DFT results

- 3C-aluminum nitride, ε_biax = +1.5% in the (001) plane: DFT-PBEsol elastic strain energy 3.734 meV atom⁻¹, half-trace of the in-plane stress tensor (compression negative) 3.786 GPa
- alpha-antimony telluride, +1.6% [1-100] uniaxial strain: SCAN+rVV10 elastic strain energy 1.308 meV atom⁻¹, applied uniaxial stress (σ > 0 for tension) 0.840 GPa